First-principles data

According to ωB97M-V/SMD//B3LYP-D4, the first intermediate in the aqueous cleavage of the Si-Si bond of SiF3-SiH2F (a cluster model of silicon) by HF2⁻ (3 further explicit waters, etchant at 1 mol/L, associative path; at this point: adduct) has a Si-Si Wiberg bond order (bond to the leaving group) of 0.86, an intrinsic atomic orbital charge on the central Si of 1.64 e, an intrinsic atomic orbital charge on the leaving Si of 0.78 e and a Si-O Wiberg bond order (new bond) of 0.69. At the ωB97M-V/SMD//B3LYP-D4 level, the first transition state in the aqueous cleavage of the Si-Si bond of SiF3-SiF3 (a cluster model of silicon) by OH⁻ (3 further explicit waters, etchant at 1 mol/L, associative path; at this point: Si-O forms and H transfer) shows a Si-Si Wiberg bond order (bond to the leaving group) of 0.83, an intrinsic atomic orbital charge on the central Si of 1.64 e, an intrinsic atomic orbital charge on the leaving Si of 1.63 e and a Si-O Wiberg bond order (forming bond) of 0.08. According to ωB97M-V/SMD//B3LYP-D4, the second transition state in the aqueous oxidation of the Si-Si bond of Si(OH)F-Si on an edge of a ten-atom cage cut from silicon and capped with H, as on a (100) face (a cluster model of silicon) by H2SO5 (3 further explicit waters, etchant at 1 mol/L, its parts already together, multistep oxidation; at this point: Si-O forms, Si-Si breaks, O-O breaks and H transfer) has a Si-Si Wiberg bond order (bond to the leaving group) of 0.74, an intrinsic atomic orbital charge on the central Si of 1.24 e and an intrinsic atomic orbital charge on the leaving Si of 0.00 e. At the ωB97M-V/SMD//B3LYP-D4 level, the second transition state in the aqueous oxidation of the Si-Si bond of SiH3-SiH3 (a cluster model of silicon) by H2O2 (2 further explicit waters, etchant at 1 mol/L, multistep oxidation; at this point: Si-O forms, Si-Si breaks and O-O breaks) shows a Si-Si Wiberg bond order (bond to the leaving group) of 0.84, an intrinsic atomic orbital charge on the central Si of 0.33 e, an intrinsic atomic orbital charge on the leaving Si of 0.60 e and a Si-O Wiberg bond order (forming bond) of 0.12. At the ωB97M-V/SMD//B3LYP-D4 level, the first intermediate in the aqueous cleavage of the Si-Si bond of SiF-Si at a corner of a ten-atom cage cut from silicon and capped with H, as on a (111) face (a cluster model of silicon) by NH2O⁻ (3 further explicit waters, etchant at 1 mol/L, associative path; at this point: adduct) shows a Si-Si Wiberg bond order (bond to the leaving group) of 0.76, an intrinsic atomic orbital charge on the central Si of 0.77 e, an intrinsic atomic orbital charge on the leaving Si of 0.05 e and a Si-O Wiberg bond order (new bond) of 0.63. According to ωB97M-V/SMD//B3LYP-D4, the first intermediate in the aqueous cleavage of the Si-Si bond of SiH2-Si on an edge of a ten-atom cage cut from silicon and capped with H, as on a (100) face (a cluster model of silicon) by OH⁻ with N(CH3)4⁺ (3 further explicit waters, etchant at 1 mol/L, its parts already together, associative path; at this point: adduct) has a Si-Si Wiberg bond order (bond to the leaving group) of 0.43, an intrinsic atomic orbital charge on the central Si of 0.70 e, an intrinsic atomic orbital charge on the leaving Si of -0.27 e and a Si-O Wiberg bond order (new bond) of 0.52. According to ωB97M-V/SMD//B3LYP-D4, the second transition state in the aqueous oxidation of the Si-Si bond of SiF3-SiH3 (a cluster model of silicon) by H2O2 with HF (3 further explicit waters, etchant at 1 mol/L, its parts already together, multistep oxidation; at this point: 2 Si-O bonds form, Si-Si breaks, O-O breaks and H transfer) has a Si-Si Wiberg bond order (bond to the leaving group) of 0.67, an intrinsic atomic orbital charge on the central Si of 1.75 e and an intrinsic atomic orbital charge on the leaving Si of 0.30 e. According to ωB97M-V/SMD//B3LYP-D4, the second intermediate in the aqueous oxidation of the Si-Si bond of Si(SiH3)F2-SiH3 (a cluster model of silicon) by HO2⁻ (1 further explicit water, etchant at 1 mol/L, multistep oxidation; at this point: with the bond whole) has a Si-Si Wiberg bond order (bond to the leaving group) of 0.89, an intrinsic atomic orbital charge on the central Si of 1.10 e and an intrinsic atomic orbital charge on the leaving Si of 0.49 e. According to ωB97M-V/SMD//B3LYP-D4, the first intermediate in the aqueous cleavage of the Si-Si bond of Si(SiH3)2F-SiH3 (a cluster model of silicon) by F⁻ with NH4⁺ (3 further explicit waters, etchant at 1 mol/L, its parts already together, associative path; at this point: adduct) has a Si-Si Wiberg bond order (bond to the leaving group) of 0.96, an intrinsic atomic orbital charge on the central Si of 0.58 e and an intrinsic atomic orbital charge on the leaving Si of 0.38 e. According to ωB97M-V/SMD//B3LYP-D4, the second transition state in the aqueous cleavage of the Si-Si bond of SiH(OSiH3)2-SiH3 (a cluster model of silicon's native oxide) by HF with H3O⁺ (3 further explicit waters, etchant at 1 mol/L, its parts already together, associative path; at this point: Si-Si breaks and H transfer) has a Si-Si Wiberg bond order (bond to the leaving group) of 0.20, an intrinsic atomic orbital charge on the central Si of 1.66 e and an intrinsic atomic orbital charge on the leaving Si of -0.24 e. At the ωB97M-V/SMD//B3LYP-D4 level, the first intermediate in the aqueous cleavage of the Si-Si bond of SiH(OH)-Si on an edge of a ten-atom cage cut from silicon and capped with H, as on a (100) face (a cluster model of silicon) by F⁻ with NH4⁺ (3 further explicit waters, etchant at 1 mol/L, its parts already together, associative path; at this point: adduct) shows a Si-Si Wiberg bond order (bond to the leaving group) of 0.92, an intrinsic atomic orbital charge on the central Si of 0.84 e, an intrinsic atomic orbital charge on the leaving Si of -0.01 e and a Si-F Wiberg bond order (new bond) of 0.30. At the ωB97M-V/SMD//B3LYP-D4 level, the first intermediate in the aqueous oxidation of the Si-Si bond of Si(OH)F-Si on an edge of a ten-atom cage cut from silicon and capped with H, as on a (100) face (a cluster model of silicon) by peracetic acid with HF (3 further explicit waters, etchant at 1 mol/L, its parts already together, multistep oxidation; at this point: adduct) shows a Si-Si Wiberg bond order (bond to the leaving group) of 0.86, an intrinsic atomic orbital charge on the central Si of 1.17 e and an intrinsic atomic orbital charge on the leaving Si of -0.03 e.